First-principles data

r2SCAN meta-GGA gives a rhodium interstitial (Rh_i) in beta-silicon nitride (N↑ − N↓ equivalent to 0 μB at q = -1 and 1 μB at q = -2) (remark: one charge is never the lowest (negative U)) a mass-weighted displacement ΔQ between charge states -1 and -2 of 2.13 amu^½ Å and a maximum displacement of any atom between the q = -1 and q = -2 geometries of 0.17 Å.
DD-r²SCAN gives lithium substituting for gallium (Li_Ga) in wurtzite gallium nitride (N↑ − N↓ equivalent to 3 μB at q = +1 and 2 μB at q = 0) (remark: the same atoms are lower as another defect; the spin is unsure) a mass-weighted displacement ΔQ between charge states +1 and 0 of 1.81 amu^½ Å and a maximum displacement of any atom between the q = +1 and q = 0 geometries of 0.15 Å.
DD-r²SCAN gives a molybdenum interstitial (Mo_i) in monoclinic hafnium oxide (P2_1/c, monoclinic) (N↑ − N↓ equivalent to 1 μB at q = +5 and 2 μB at q = +4) (remark: the spin is unsure; an unsure charge correction) a mass-weighted displacement ΔQ between charge states +5 and +4 of 1.96 amu^½ Å and a maximum displacement of any atom between the q = +5 and q = +4 geometries of 0.10 Å.
r2SCAN meta-GGA gives rhenium substituting for zirconium (Re_Zr) in monoclinic zirconia (P2_1/c, monoclinic) (N↑ − N↓ equivalent to 3 μB at q = 0 and 2 μB at q = -1) a mass-weighted displacement ΔQ between charge states 0 and -1 of 1.29 amu^½ Å and a maximum displacement of any atom between the q = 0 and q = -1 geometries of 0.14 Å.
DD-r²SCAN gives the vacancy–vacancy complex (V_O–V_Si) in α-quartz silica (total magnetic moment 0 μB for q = 0 and 1 μB for q = -1, metastable configuration at q = -1) a mass-weighted displacement ΔQ between charge states 0 and -1 of 10.40 amu^½ Å and a maximum displacement of any atom between the q = 0 and q = -1 geometries of 1.24 Å.
DD-r²SCAN gives B on Si's site next to a vacancy of Si in 4H-SiC (P63mc) (on the hexagonal site of Si and the hexagonal site of Si, net spin 3 μB at charge -2 and 2 μB at charge -3, in a metastable form at charge -3) (remark: the spin is unsure; the pair isn't bound at some charges) a mass-weighted displacement ΔQ between charge states -2 and -3 of 0.77 amu^½ Å and a maximum displacement of any atom between the q = -2 and q = -3 geometries of 0.06 Å.
HSE06 hybrid DFT gives tungsten substituting for gallium (W_Ga) in monoclinic gallium oxide (at the Ga site with 6 O neighbors (average distance 2.00 Å), spin moment 1 μB in the +2 charge state and 2 μB in the +1 charge state) a mass-weighted displacement ΔQ between charge states +2 and +1 of 1.72 amu^½ Å and a maximum displacement of any atom between the q = +2 and q = +1 geometries of 0.12 Å.
r2SCAN meta-GGA predicts that the tin–hydrogen complex (Sn_Si–H_i) in diamond cubic silicon (Fd-3m, cubic) (N↑ − N↓ equivalent to 1 μB at q = 0 and 0 μB at q = -1) (remark: one charge is never the lowest (negative U)) has a mass-weighted displacement ΔQ between charge states 0 and -1 of 1.43 amu^½ Å and a maximum displacement of any atom between the q = 0 and q = -1 geometries of 0.10 Å.
HSE06 hybrid DFT predicts that the vacancy–vacancy complex (V_In–V_O) in IGZO (P2/m, monoclinic) (ordered cations, In-site coordination 6 O (2.19 Å mean) and O-site coordination 3 In + 1 Zn (2.12 Å mean), magnetic moment 2 μB at charge +1 and 1 μB at charge 0) (remark: one charge is never the lowest (negative U)) has a mass-weighted displacement ΔQ between charge states +1 and 0 of 3.53 amu^½ Å and a maximum displacement of any atom between the q = +1 and q = 0 geometries of 0.20 Å.
r2SCAN meta-GGA predicts that a missing aluminum atom (V_Al) in sapphire (alumina) (N↑ − N↓ equivalent to 3 μB at q = 0 and 2 μB at q = -1) (remark: the spin is unsure) has a mass-weighted displacement ΔQ between charge states 0 and -1 of 0.78 amu^½ Å and a maximum displacement of any atom between the q = 0 and q = -1 geometries of 0.05 Å.